Simulation summary

Ti₃Hf₂C₂N₃ in R3̄m, W substituting for Hf (WHf), 1 out of 8
functional: r2SCAN+SOC
D(E) averaged from about 0.4 eV below to about 0.4 eV above EF: 0.329 states/eV per atom

Co₂Ni₃Pt₅Cu₆ in P1
functional: r2SCAN
D(E) averaged from about 0.4 eV below to about 0.4 eV above EF: 0.685 states/eV per atom
spin polarisation near the Fermi level: -46.57 %
largest on-site spin moment: 2.077 μ_B
mixing enthalpy with respect to Cm CoNi₄Cu₃ and Cm CoPt₄Cu₃: -29.99 meV atom⁻¹

Hf₂ZrIr₉ in P4/mmm, Na substituting for Hf (NaHf), 1 out of 4
functional: HSEsol
D(E) averaged from about 0.4 eV below to about 0.4 eV above EF: 0.604 states/eV per atom

YSb₄Te₇ in P3̄m1, Mn substituting for Sb (MnSb) (6-fold site), 1 out of 12
functional: PBEsol
D(E) averaged from about 0.4 eV below to about 0.4 eV above EF: 0.389 states/eV per atom
spin polarisation near the Fermi level: -2.74 %
total spin magnetic moment of the cell: 4.928 μ_B
largest on-site spin moment: 4.663 μ_B

Fe₃Co in I4/mmm
functional: PBEsol
D(E) averaged from about 0.4 eV below to about 0.4 eV above EF: 0.770 states/eV per atom
spin polarisation near the Fermi level: 8.71 %
largest on-site spin moment: 2.582 μ_B

Mg₂Ga₅ in I4/mmm, In substituting for Mg (InMg), 1 out of 12
functional: LDA
D(E) averaged from about 0.4 eV below to about 0.4 eV above EF: 0.286 states/eV per atom

HfAuCu4 in F-43m
functional: PBEsol
D(E) averaged from about 0.4 eV below to about 0.4 eV above EF: 0.426 states/eV per atom

CaCu2O3 in Pmmn, Zr substituting for Ca, 1 in 8
functional: r2SCAN+rVV10+SOC
D(E) averaged from about 0.4 eV below to about 0.4 eV above EF: 0.302 states/eV per atom